Simulation summary

[r²SCAN] Sc5ZrRh4 [P4/mmm]: ΔE_f = -0.86 eV/atom
[PBEsol] potassium ruthenium lead oxide (KRuPb2O6) [P2_1/c, No. 14]: ΔE_f = -1.15 eV/atom